First-principles data

Mg2AgAu4Sn (R-3m); r2SCAN; volume 18.3 Å³/atom
Cs3TlMn2I8 (P-3m1); r2SCAN+U+rVV10; volume 48.1 Å³/atom
NiCu (P4/nmm); r2SCAN; volume 11.0 Å³/atom
ScCr2B4 (Immm); r2SCAN; volume 9.4 Å³/atom